DFT results

Compound & Symmetry & Theory & Formation enthalpy [eV atom⁻¹] \\
\hline
AgPtCu & P4/nmm & GGA-PBEsol & -0.05 \\